When an isolated slab with 6 metal-atom layers built from bulk P21/c ZrO<sub>2</sub> in the (001) orientation (HF uptake: 2 per 27 Å² per face) is calculated with r²SCAN+rVV10 (remark: not checked against measurements), the avg. cation Bader charge, cation layer no. 1 from surface, avg. of both faces is 2.73 e, the avg. cation Bader charge, cation layer no. 2 from surface, avg. of both faces is 2.67 e and the avg. cation Bader charge, cation layer no. 3 from surface, avg. of both faces is 2.67 e.
We ran r²SCAN+rVV10 on an isolated slab with 8 metal-atom layers built from bulk P21/c Hf<sub>0.5</sub>Zr<sub>0.5</sub>O<sub>2</sub> in the (011) orientation (Hf and Zr occupying alternate planes, +1.5% equibiaxial strain, adsorbate-free) (remark: not checked against measurements) and found that its ⟨q<sub>Bader</sub>⟩ of cations in cation layer 1 (numbered from the higher-E<sub>vac</sub> side) is 2.59 e, its ⟨q<sub>Bader</sub>⟩ of cations in cation layer 2 (numbered from the higher-E<sub>vac</sub> side) is 2.66 e, its ⟨q<sub>Bader</sub>⟩ of cations in cation layer 3 (numbered from the higher-E<sub>vac</sub> side) is 2.67 e, its ⟨q<sub>Bader</sub>⟩ of cations in cation layer 4 (numbered from the higher-E<sub>vac</sub> side) is 2.67 e, its ⟨q<sub>Bader</sub>⟩ of cations in cation layer 5 (numbered from the higher-E<sub>vac</sub> side) is 2.67 e and its ⟨q<sub>Bader</sub>⟩ of cations in cation layer 6 (numbered from the higher-E<sub>vac</sub> side) is 2.67 e.
When a substrate-free HfO<sub>2</sub> film 6 cation layers thick, cut parallel to the (100) plane of the antipolar Pbca crystal (planes indexed using lattice constants 10.0, 5.2, 5.0 Å, after adsorption of 4 H<sub>2</sub>O on each face of the 26 Å² cell) is calculated with r²SCAN+rVV10 (remark: not checked against measurements), the avg. cation Bader charge, cation layer no. 1 from surface, avg. of both faces is 2.66 e, the avg. cation Bader charge, cation layer no. 2 from surface, avg. of both faces is 2.66 e and the avg. cation Bader charge, cation layer no. 3 from surface, avg. of both faces is 2.66 e.